| Formula | Space group | Method | Computed band gap [eV] |
|---|---|---|---|
| CoFe6Ni | P4/mmm | DFT (PBE) | 0.00 |